Computed values

We ran r2SCAN on W2O5I2 (0 0 1) (C2/m) (against: water) and found that its semilocal ionisation potential IP = E_vac − EV is 5.84 eV and its χ (semilocal DFT) is 5.16 eV.